{"compound": "MnZrCl6", "space_group": "R-3", "method": "r²SCAN+U+rVV10", "Neel temperature [K]": 4.0, "mean field temperature [K]": 5.3, "Curie Weiss temperature [K]": -12, "magnon bandwidth [meV]": 0.88}
{"compound": "intermetallic Sr₂IrPdGa₄", "space_group": "Amm2", "method": "r2SCAN", "electrons per atom (filled shells, Ga 4p)": 2.3, "band centre from the Fermi level (filled shells, Ga 4p) [eV]": -2.81}
{"compound": "praseodymium neodymium chloride (PrNdCl₃)", "space_group": "C2/m", "method": "r²SCAN+rVV10", "mean electron mass [electron masses]": 1.80}
{"compound": "Am1 H8 K1 N4", "space_group": "C2/c", "method": "r2SCAN", "energy of formation [eV per atom]": -0.5}
{"compound": "intermetallic V₁₂MoAu₃", "space_group": "Pmmm", "method": "r2SCAN", "net moment [μB per atom]": 0.0}
{"compound": "TaMoGa", "space_group": "I4mm", "method": "r2SCAN", "mean Bader charge (Ta) [e]": 0.69, "mean Bader charge (Mo) [e]": -0.33, "mean Bader charge (Ga) [e]": -0.36}
{"compound": "intermetallic Ca₂GaSn", "space_group": "Amm2", "method": "r2SCAN", "mean Bader basin volume (Ca) [Å³]": 16.1, "mean Bader basin volume (Ga) [Å³]": 37.0, "mean Bader basin volume (Sn) [Å³]": 44.1}
{"compound": "LaCu2Si", "space_group": "P63/mmc", "method": "r2SCAN", "site moments (La) [μB]": 0.13}